First-principles data

Ta3WMn2, (101) surface slab, approximately 12 Å thick, {310} in cubic notation, with cobalt replacing the outermost manganese by HISS (remark: doubtful: a missing or small moment may come from starting with too little spin, or none) => work function Φ 4.12 eV
tetragonal Cd2HgS2Se (No. 119), As atom occupying a S lattice site, substituted fraction x = 1/10 by r²SCAN => calculated widest gap in the density of states around EF 0.581 eV, calculated E_LUMO − E_HOMO 0.000 eV